{"formula": "Ge(100)-(2×1), with one Br on each dimer atom", "case": "etch step H(g) → H (on the site's neighbour Ge), with the surface's Ge-Ge parted (the first reaction of H• near the Ge-Ge back bond of (*Ge)2(*GeBr)GeBr), 1.28 nm² cell", "xc": "rev-vdW-DF2//r²SCAN+rVV10", "remark": "r2SCAN+rVV10 missed its lab check on barriers; a lower path may exist; another bond may react more easily; semilocal DFT tends to lower or remove radicals' barriers; the saddle may be that of another motion", "E(TS) − E(adsorbed reactants) [eV]": 0.02, "TS energy relative to isolated reactants [eV]": -0.07, "E_a (reverse) [eV]": 1.14, "E_a,overall (largest value of later-state energy minus earlier-state energy) [eV]": 0.02}
{"formula": "otherwise clean 1 ML Ge/Si(001)-(2×1)", "case": "reaction PHC(CH3)3* → PH* + H* + CH2C(CH3)2(g) (β-hydride elimination; the group's β H atom goes to a surface Ge atom that is two bonds from its site) at the two atoms of one dimer (Ge-PHC(CH3)3 and Ge-H), in-plane supercell area 2.36 nm²", "xc": "RPBE//r²SCAN+rVV10", "remark": "not checked against measurements", "ΔE‡ [eV]": 2.09, "reverse barrier from an intermediate [eV]": 1.35}
{"formula": "amorphous-phase LaAlO₃", "case": "reaction Al-O + NH3 → Al-NH2 + H-O of one molecule with one Al-O bond, reaction at the bond whose TS lies lowest of those examined", "xc": "rev-vdW-DF2 on r²SCAN+rVV10 geometries", "remark": "barely checked against measurements; a learned potential made the glass; probably about 0.2 eV too low, to judge by coupled cluster on molecules; the search is unsure in glasses with a metal", "transition-state energy above the molecule's lowest state beside the bond [eV]": 0.92}
{"formula": "α-cristobalite SiO₂(101) surface with a single-silanol density of 4.9 nm⁻²", "case": "reaction O-Ni(C5H5)* + H2O + H2O → O-Ni(OH)* + CpH + H2O (co-reactant's ligand exchange; following O-H* + NiCp2 → O-Ni(C5H5)* + CpH; the grafted Ni is bonded to one O of the surface), in-plane supercell area 1.63 nm²", "xc": "HSE06-D3(BJ)//r²SCAN+rVV10", "remark": "r2SCAN+rVV10 missed its lab check on barriers; a higher saddle may lie on the way; a spin crossing wasn't calculated; the path was followed in a higher electronic state", "surface reaction barrier from the adsorbed reactant, E_act [eV]": 2.27, "E_TS relative to separated reactants [eV]": 0.59, "E_a,rev (from adsorbed products) [eV]": 0.56, "E_a,overall incl. desorption (largest energy increase from any state to a later one) [eV]": 2.38}
{"formula": "clean AlN(10-10)", "case": "reaction GaCl3(g) → GaCl2* + Cl* (dissociative adsorption; GaCl2 goes to the N atom and Cl to the Al atom) at two top atoms that face each other across a trough (bare Al and bare N), 1.23 nm² cell", "xc": "HSE06-D3(BJ)//r²SCAN+rVV10", "remark": "r2SCAN+rVV10 missed its lab check on barriers; other bonds change too", "surface reaction barrier from the adsorbed reactant, E_act [eV]": 0.24, "E_TS relative to separated reactants [eV]": -4.02, "energy barrier of the reverse step [eV]": 0.05}
{"formula": "clean AlAs(110) surface", "case": "reaction GaCl3(g) → GaCl2* + Cl* (dissociative adsorption; GaCl2 goes to the As atom and Cl to the Al atom) at two bonded surface atoms (bare Al and bare As), A_cell = 1.36 nm²", "xc": "HSE06-D3(BJ)//r²SCAN+rVV10", "remark": "r2SCAN+rVV10 missed its lab check on barriers; the saddle may be that of another motion", "E(TS) − E(adsorbed reactants) [eV]": 0.69, "TS energy relative to isolated reactants [eV]": -2.24}
{"formula": "amorphous-phase ZrSiO₄", "case": "reaction Si-O + H2 → Si-H + H-O of one molecule with one Si-O bond, one representative site: d(Si–O) = 1.67 Å, attacked Si neighbors 4 O, leaving O neighbors 1 Si + 2 Zr, ∠Si–O–X = 126°, 129° from this bond", "xc": "rev-vdW-DF2 on r²SCAN+rVV10 geometries", "remark": "barely checked against measurements; a learned potential made the glass; probably about 0.2 eV too low, to judge by coupled cluster on molecules; the search is unsure in glasses with a metal; includes the molecule's move from another atom, where it may react more easily", "transition-state energy above the molecule's lowest state beside the bond [eV]": 2.13}
{"formula": "clean (2×2)-reconstructed InP(111)A surface", "case": "reaction Sb(CH3)3(g) → Sb(CH3)2* + CH3* (dissociative adsorption; Sb(CH3)2 goes to the P atom and CH3 to the In atom) at two bonded surface atoms (bare In and bare P), in-plane supercell area 1.80 nm²", "xc": "r²SCAN+rVV10", "remark": "this method missed its lab check on barriers; a higher saddle may lie on the way; a spin crossing wasn't calculated; its electronic state is in doubt; the path was followed in a higher electronic state", "surface reaction barrier from the adsorbed reactant, E_act [eV]": 1.73, "E_TS relative to separated reactants [eV]": 0.97, "reverse barrier from an intermediate [eV]": 1.44}
{"formula": "β-Si3N4(0001) with 6.0 NH2 and 6.0 NH per nm²", "case": "reaction Al-N-H* + TaCl5 → Al-N-TaCl4* + HCl (next cycle's ligand exchange; following N-H* + AlMe3 → N-AlMe2* + CH4 and then N-AlMe2* + NH3 → N-AlMe(NH2)* + CH4 and then N-AlMe(NH2)* + NH3 → N-Al(NH2)2* + CH4; the grafted Al is bonded to one N and two NH2 of the surface), 1.50 nm² cell", "xc": "HSE06-D3(BJ)//r²SCAN+rVV10", "remark": "r2SCAN+rVV10 missed its lab check on barriers; a higher saddle may lie on the way; other bonds change too", "E(TS) − E(adsorbed reactants) [eV]": 0.97, "overall ΔE‡ including the desorption step (greatest rise from any state to any that follows it) [eV]": 1.19}
{"formula": "bare InAs(110) surface", "case": "etch step (*As)2(*AsF)InF → the surface without it + InF(g) (InF leaving; once the site has reacted with 1 F2), 1.57 nm² slab cell", "xc": "r²SCAN+rVV10", "remark": "not checked against measurements; a higher saddle may lie on the way; a spin crossing wasn't calculated; it's only for a move to another site; its electronic state is in doubt; the saddle may be that of another motion", "kinetic barrier [eV]": 1.43, "reverse activation barrier relative to the adsorbed products [eV]": 0.64}
{"formula": "diamond(100)-(2×1), with one H on each dimer atom", "case": "etch step (*C)2(*CH)CH + H2O(g) → (*C)2CH(OH) + *CH2 (H2O breaking the C-C dimer bond), A_cell = 1.01 nm²", "xc": "HSE06-D3(BJ)//r²SCAN+rVV10", "remark": "r2SCAN+rVV10 missed its lab check on barriers; the saddle may be that of another motion", "E(TS) − E(adsorbed reactants) [eV]": 3.83, "TS energy relative to isolated reactants [eV]": 3.71, "E_a (reverse) [eV]": 2.02, "E_a,overall (largest value of later-state energy minus earlier-state energy) [eV]": 3.83}
{"formula": "bare GaSb(110)", "case": "etch step *SbH + HCl(g) → Cl (on 1 Ga) + *SbH-H (HCl splitting its H-Cl bond; once the site has reacted with 1 HCl), 1.58 nm² cell", "xc": "RPBE//r²SCAN+rVV10", "remark": "not checked against measurements", "E(TS) − E(adsorbed reactants) [eV]": 0.67, "TS energy relative to isolated reactants [eV]": 0.57, "E_a (reverse) [eV]": 0.57}
{"formula": "silicon oxycarbide (amorphous, 9 at% C, 0 at% H, model formula Si₄₂C₁₀O₆₄)", "case": "reaction Si-C + CH3OH → Si-OCH3 + H-C of one molecule with one Si-C bond, averaged over 3 representative bonds", "xc": "rev-vdW-DF2 on r²SCAN+rVV10 geometries", "remark": "barely checked against measurements; the glass is a bond-switching model; probably about 0.2 eV too low, to judge by coupled cluster on molecules; at some sites it includes the molecule's move from another atom, where it may react more easily", "transition-state energy above the molecule's lowest state beside the bond [eV]": 3.44}
{"formula": "Si(110) with H termination away from the reaction site", "case": "reaction SiHCl3(g) → SiHCl2* + Cl* (dissociative adsorption) at two top atoms that face each other across a trough (bare Si and bare Si), in-plane supercell area 1.25 nm²", "xc": "r²SCAN+rVV10", "remark": "this method missed its lab check on barriers", "surface reaction barrier from the adsorbed reactant, E_act [eV]": 0.37, "E_TS relative to separated reactants [eV]": 0.07, "energy barrier of the reverse step [eV]": 2.25, "overall kinetic barrier (largest cumulative energy climb between any state and a later one) [eV]": 0.37}
{"formula": "Si₃₆O₇₅H₆ model of amorphous SiO₂ with a 1:6 OH-to-Si ratio", "case": "reaction Si-OH + HBr → Si-Br + H2O of one molecule with one Si-OH bond, single typical site, bond length 1.61 Å, target Si coordination: 4 O, leaving O coordination: 1 H and 1 Si, angle to the bond at O: 121°", "xc": "r²SCAN on r²SCAN+rVV10 geometries", "remark": "barely checked against measurements; the glass is a bond-switching model; probably about 0.2 eV too low, to judge by coupled cluster on molecules; the highest of 2 saddles; a higher saddle may lie on the way", "transition-state energy above the molecule's lowest state beside the bond [eV]": 1.43}
{"formula": "(010)-oriented β-Ga₂O₃ with a hydroxylated surface, 5.8 terminal and 5.8 bridge-bonded OH per nm²", "case": "reaction O-Sn(OMe)3* + H2O → O-Sn(OH)(OMe)2* + MeOH (co-reactant's ligand exchange; following O-H* + Sn(OMe)4 → O-Sn(OMe)3* + MeOH; the grafted Sn is bonded to two O and one OH of the surface), in-plane supercell area 1.37 nm²", "xc": "RPBE//r²SCAN+rVV10", "remark": "r2SCAN+rVV10 missed its lab check on barriers", "surface reaction barrier from the adsorbed reactant, E_act [eV]": 1.15, "E_TS relative to separated reactants [eV]": 0.89, "E_a,rev (from adsorbed products) [eV]": 1.17}
{"formula": "4H-SiC(0001) with single-bilayer steps and hydrogen passivation everywhere but the reaction site", "case": "reaction CH3* + H* → CH2* + H2(g) (elimination from an adsorbed fragment; the group's H leaves with the other site's H) at two neighbouring atoms of a step's edge (C-CH3 and C-H), in-plane supercell area 2.62 nm²", "xc": "HSE06-D3(BJ)//r²SCAN+rVV10", "remark": "not checked against measurements; a lower path may exist; the saddle may be that of another motion", "ΔE‡ [eV]": 4.35, "E_a,rev (from adsorbed products) [eV]": 0.33}
{"formula": "CaF₂ surface with (111) orientation", "case": "ligand transfer F* + HCl → Cl* + HF, which hands Cl to a top Ca atom (originally bonded to 7 F), 1.52 nm² slab cell", "xc": "HSE06-D3(BJ)//r²SCAN+rVV10", "remark": "r2SCAN+rVV10 missed its lab check on barriers; a higher saddle may lie on the way", "forward activation barrier starting from the adsorbed reactant [eV]": 0.09, "transition state energy with respect to the separated reactants [eV]": -0.38, "reverse activation barrier relative to the adsorbed products [eV]": 0.34}
{"formula": "a-InGaZnO₄ (6.9 OH/nm²)", "case": "reaction O-H* + O-TaCl4* → (O)2TaCl3* + HCl (later ligand exchange; following O-H* + TaCl5 → O-TaCl4* + HCl; the grafted Ta is bonded to one O and one OH of the surface), A_cell = 1.16 nm²", "xc": "RPBE//r²SCAN+rVV10", "remark": "r2SCAN+rVV10 missed its lab check on barriers; a lower path may exist; one patch of a glass that a learned potential made", "reaction barrier [eV]": 0.70, "activation barrier for the reverse reaction, starting from the adsorbed products [eV]": 0.27, "overall ΔE‡ including the desorption step (greatest rise from any state to any that follows it) [eV]": 0.70}
{"formula": "clean In₀.₅Ga₀.₅As(110) surface", "case": "reaction AsH3(g) → AsH2* + H* (dissociative adsorption; AsH2 goes to the Ga atom and H to the As atom) at two bonded surface atoms (bare Ga and bare As), in-plane supercell area 1.46 nm²", "xc": "HSE06-D3(BJ)//r²SCAN+rVV10", "remark": "r2SCAN+rVV10 missed its lab check on barriers; one random arrangement of the alloy", "surface reaction barrier from the adsorbed reactant, E_act [eV]": 1.20, "E_TS relative to separated reactants [eV]": 0.43, "energy barrier of the reverse step [eV]": 0.84}
{"formula": "bare Al(111) facet", "case": "reaction WCl5 → WCl4* + Cl* (dissociative adsorption), in-plane supercell area 1.10 nm²", "xc": "rev-vdW-DF2//r²SCAN+rVV10", "remark": "r2SCAN+rVV10 missed its lab check on barriers", "surface reaction barrier from the adsorbed reactant, E_act [eV]": 0.20, "E_TS relative to separated reactants [eV]": -2.67, "energy barrier of the reverse step [eV]": 0.57}
{"formula": "otherwise clean GaP(001) 2×4 surface with mixed dimers", "case": "reaction PH3(g) + Cl* → PH2* + HCl(g) (exchange with a surface group; the molecule's H atom bonds to the surface group's Cl atom, and the rest of the molecule stays on the surface) at a surface Ga atom, hydrogen attached to an adjacent phosphorus atom, in-plane cell area 2.36 nm²", "xc": "r²SCAN+rVV10", "remark": "not checked against measurements; a lower path may exist; the barrier may be largely the molecule's release from another site", "E(TS) − E(adsorbed reactants) [eV]": 1.27, "TS energy relative to isolated reactants [eV]": 0.52, "activation barrier for the reverse reaction, starting from the adsorbed products [eV]": 0.11, "overall ΔE‡ including the desorption step (greatest rise from any state to any that follows it) [eV]": 1.41}
{"formula": "defective α-AlF₃(01-12) surface with one AlF₃ added as an ad-unit", "case": "ligand transfer F* + Al(NMe2)3 → NMe2* + AlF(NMe2)2, which hands NMe2 to the added Al atom (originally bonded to 5 F), 1.92 nm² slab cell", "xc": "RPBE//r²SCAN+rVV10", "remark": "r2SCAN+rVV10 missed its lab check on barriers; a lower path may exist; no saddle was found; the barrier may be largely the molecule's release from another site; the product has a lower form", "forward activation barrier starting from the adsorbed reactant [eV]": 0.35}
{"formula": "a-Ta₂O₅ with 4.7 OH/nm²", "case": "reaction O-Ta(NMe2)4* + H2O → O-Ta(NMe2)3(OH)* + HNMe2 (co-reactant's ligand exchange; following O-H* + Ta(NMe2)5 → O-Ta(NMe2)4* + HNMe2; the grafted Ta is bonded to one O and one OH of the surface), in-plane supercell area 1.27 nm²", "xc": "RPBE//r²SCAN+rVV10", "remark": "r2SCAN+rVV10 missed its lab check on barriers; a barrierless path may exist; one patch of a glass that a learned potential made", "surface reaction barrier from the adsorbed reactant, E_act [eV]": 0.00, "E_TS relative to separated reactants [eV]": 0.55, "E_a,rev (from adsorbed products) [eV]": 0.64}
{"formula": "InN(0001) with adsorbed H", "case": "reaction B(C2H5)3(g) + H* → B(C2H5)2* + C2H6(g) (exchange with a surface group; the molecule's C atom bonds to the surface group's H atom, and the rest of the molecule stays on the surface) at a surface In atom, θ_H = 0.75 ML, cell area 1.30 nm²", "xc": "RPBE//r²SCAN+rVV10", "remark": "not checked against measurements", "surface reaction barrier from the adsorbed reactant, E_act [eV]": 0.90, "E_TS relative to separated reactants [eV]": 1.41, "E_a,rev (from adsorbed products) [eV]": 1.14, "E_a,overall incl. desorption (largest energy increase from any state to a later one) [eV]": 1.41}
{"formula": "clean Si(001)-2×1, strained by +1.5% in its plane", "case": "reaction Sn (adatom) + Si (top layer) → Sn (top layer) + Si (adatom) (an adatom's exchange into the top layer), 2.44 nm² cell", "xc": "rev-vdW-DF2//r²SCAN+rVV10", "remark": "not checked against measurements; a higher saddle may lie on the way; its electronic state is in doubt", "ΔE‡ [eV]": 1.12, "energy barrier of the reverse step [eV]": 0.93}
{"formula": "ZnF₂ surface with (110) orientation", "case": "ligand transfer F* + AlCl2(CH3) → Cl* + AlFCl(CH3), which hands Cl to a top Zn atom (originally bonded to 5 F), 1.65 nm² slab cell", "xc": "RPBE//r²SCAN+rVV10", "remark": "r2SCAN+rVV10 missed its lab check on barriers; no saddle was found", "forward activation barrier starting from the adsorbed reactant [eV]": 0.69}
{"formula": "amorphous Al₂O₃ film surface carrying 7.2 fluorine atoms per nm²", "case": "ligand transfer F* + SiBr4 → Br* + SiFBr3, which hands Br to a top Al atom (originally bonded to 2 O and 2 F), 1.11 nm² slab cell", "xc": "ωB97M-V//r²SCAN+rVV10", "remark": "r2SCAN+rVV10 missed its lab check on barriers; one patch of a glass that a learned potential made; the surface is metastable, as it has a lower form", "forward activation barrier starting from the adsorbed reactant [eV]": 0.76, "transition state energy with respect to the separated reactants [eV]": 0.05, "reverse activation barrier relative to the adsorbed products [eV]": 0.78, "E_a,overall (largest rise from any state to a later one, incl. desorption) [eV]": 0.76}
{"formula": "GaN(10-10), with one NH2 on each top Ga and one H on each top N", "case": "etch step *Ga + *NH + HF(g) + H2O(g) → *Ga-F + *NH-H + H2O(g) (HF splitting its H-F bond over Ga and NH, with H2O as the proton's relay), 0.99 nm² cell", "xc": "RPBE//r²SCAN+rVV10", "remark": "not checked against measurements; a lower path may exist", "E(TS) − E(adsorbed reactants) [eV]": 2.69, "TS energy relative to isolated reactants [eV]": 1.93, "E_a,rev (from adsorbed products) [eV]": 0.23}
{"formula": "clean monoclinic HfO₂(-111)", "case": "reaction WF6 → WF5* + F* (dissociative adsorption), in-plane supercell area 1.31 nm²", "xc": "rev-vdW-DF2//r²SCAN+rVV10", "remark": "r2SCAN+rVV10 missed its lab check on barriers", "surface reaction barrier from the adsorbed reactant, E_act [eV]": 0.25, "E_TS relative to separated reactants [eV]": -1.86, "energy barrier of the reverse step [eV]": 0.37}
{"formula": "bixbyite In₂O₃(111) with a bridging hydroxyl coverage of 3.4 OH/nm²", "case": "reaction OH* + H2S → SH* + H2O (surface group's replacement), in-plane supercell area 1.78 nm²", "xc": "r²SCAN+rVV10", "remark": "not checked against measurements; a barrierless path may exist; the product isn't quite the equation's; the saddle may be that of another motion", "forward barrier from an intermediate state [eV]": 0.15, "E_TS relative to separated reactants [eV]": -0.57, "reverse barrier from an intermediate [eV]": 0.59, "E_a,overall incl. desorption (largest energy increase from any state to a later one) [eV]": 0.57}
{"formula": "clean (111) surface of bixbyite Sc₂O₃", "case": "ligand transfer O* + SF4 → O-SF3* + F*, which hands F to a top Sc atom (originally bonded to 5 O), 1.67 nm² slab cell", "xc": "r²SCAN+rVV10", "remark": "not checked against measurements; a barrierless path may exist; the ligand ends on another atom", "forward activation barrier starting from the adsorbed reactant [eV]": 0.04, "transition state energy with respect to the separated reactants [eV]": -1.10, "E_b,rev [eV]": 0.81}